We ran DFT-HSE06 on In2Te (001) (space group C2/m) (thickness t = 12.6 Å) (remark: doubtful: it includes the strain energy of another functional's geometry) and found that its E_surf is 0.05 J m⁻².
We ran DFT-HSE06 on YAuSi (11-20) (space group P-6m2) (thickness t = 6.4 Å) (remark: doubtful: it includes the strain energy of another functional's geometry) and found that its E_surf is 1.51 J m⁻².
We ran DFT-r2SCAN on WRh3Al2 (101) (space group P4/mmm) (thickness t = 11.0 Å) and found that its E_surf is 2.61 J m⁻².
When the (001) surface of YRuSn2 (space group Cmcm) (7.4 Å film) is calculated with DFT-r2SCAN, the E_surf is 1.19 J m⁻².
When the (010) surface of Zr5C4N (space group Immm) (9.3 Å film) is calculated with BEEF-vdW (remark: doubtful: it includes the strain energy of another functional's geometry), the E_surf is 1.66 J m⁻².
We ran PET-OMAD-S (machine-learned potential) on the (001) surface of Au5Cu2 (space group C2/c) (10.8 Å film) (remark: doubtful: the cells may differ in a second way, such as a distortion that only some of them made, so their differences needn't come from the stated change) and found that its E_surf is 1.22 J m⁻².
We ran rev-vdW-DF2 on the (100) surface of AgSbS (space group Pnma) (18.5 Å film) (remark: doubtful: it includes the strain energy of another functional's geometry) and found that its E_surf is 0.35 J m⁻².
When CsSnBi (10-10) (space group P63mc) (thickness t = 4.0 Å) is calculated with DFT-r2SCAN, the E_surf is 0.31 J m⁻².
We ran DFT-HSE06 on the (100) surface of AuAg2SiSe4 (space group I-42m) (8.7 Å film) (remark: doubtful: it includes the strain energy of another functional's geometry) and found that its E_surf is 0.20 J m⁻².
When BaO (10-10) (space group P63/mmc) (thickness t = 3.9 Å) is calculated with DFT-HSE06, the E_surf is 0.38 J m⁻².
When La3ZnN (11-20) (space group R-3c) (thickness t = 14.1 Å) is calculated with DFT-r2SCAN, the E_surf is 0.96 J m⁻².
When K2ThAu2Te4 (100) (space group C2/m) (thickness t = 8.1 Å) is calculated with DFT-r2SCAN, the E_surf is 0.22 J m⁻².
We ran rSCAN on the (010) surface of SrAuSbTe3 (space group P21/m) (11.0 Å film) (remark: doubtful: it includes the strain energy of another functional's geometry) and found that its E_surf is 0.35 J m⁻².
When CaMnSb2 (100) (space group P4/nmm) (thickness t = 10.7 Å) is calculated with HISS (remark: not the ground state; doubtful: it includes the strain energy of another functional's geometry), the E_surf is 0.98 J m⁻².
When BaAuBiSe3 (001) (space group P21/m) (thickness t = 9.1 Å) is calculated with PET-MAD-S 1.6 (machine-learned potential), the E_surf is 0.37 J m⁻².
When Ta2NbGe2 (100) (space group P4/mbm) (thickness t = 10.2 Å) is calculated with DFT-r2SCAN, the E_surf is 2.18 J m⁻².
When Nb2BAs (11-20) (space group P63/mmc) (thickness t = 8.4 Å) is calculated with DFT-r2SCAN, the E_surf is 2.72 J m⁻².
We ran DFT-PBEsol on HgZnSe2 (110) (space group I-42d) (thickness t = 10.4 Å) and found that its E_surf is 0.30 J m⁻².
When BaLaBi (100) (space group I4/mmm) (thickness t = 4.9 Å) is calculated with DFT-r2SCAN, the E_surf is 0.61 J m⁻².
When the (11-20) surface of Co2NiAl4 (space group R3m) (6.8 Å film) is calculated with DFT-PBEsol, the E_surf is 1.89 J m⁻².
When the (110) surface of Nb3Cu2 (space group I4/mmm) (9.2 Å film) is calculated with DFT-PBEsol, the E_surf is 2.15 J m⁻².
We ran MACE-MPA-0 (machine-learned potential) on HfTi7N4 (010) (space group Imm2) (thickness t = 3.5 Å) and found that its E_surf is 2.13 J m⁻².
When Sc5Ru4Pt (101) (space group P4/mmm) (thickness t = 6.2 Å) is calculated with DFT-HSE06 (remark: doubtful: it includes the strain energy of another functional's geometry), the E_surf is 2.27 J m⁻².
We ran PET-MAD-S 1.6 (machine-learned potential) on Sc5Sb4S (110) (space group I4/mmm) (thickness t = 5.7 Å) and found that its E_surf is 0.49 J m⁻².
We ran SevenNet-0 (machine-learned potential) on K2IrO4 (001) (space group C2/m) (thickness t = 5.8 Å) and found that its E_surf is 0.39 J m⁻².
We ran DFT-r2SCAN on Pt2PdGe4 (11-20) (space group R-3m) (thickness t = 6.0 Å) and found that its E_surf is 0.96 J m⁻².
When the (10-11) surface of hexagonal FeGe (space group P6/mmm) (4.8 Å film) is calculated with SevenNet-0 (machine-learned potential), the E_surf is 1.24 J m⁻².
When Hg2Zn2SeTe3 (11-20) (space group P3m1) (thickness t = 8.7 Å) is calculated with WC (remark: doubtful: it includes the strain energy of another functional's geometry), the E_surf is 0.24 J m⁻².
When LiF2H (10-10) (space group R-3m) (thickness t = 5.2 Å) is calculated with DFT-r2SCAN, the E_surf is 0.57 J m⁻².
We ran DFT-r2SCAN on the (110) surface of AuAgSb (space group F-43m) (4.5 Å film) and found that its E_surf is 0.66 J m⁻².
We ran DFT-HSE06 on MgYPdAu (110) (space group F-43m) (thickness t = 4.8 Å) (remark: doubtful: it includes the strain energy of another functional's geometry) and found that its E_surf is 0.95 J m⁻².
We ran vdW-DF-cx on MgRuCoSi (110) (space group F-43m) (thickness t = 6.2 Å) (remark: doubtful: it includes the strain energy of another functional's geometry) and found that its E_surf is 2.11 J m⁻².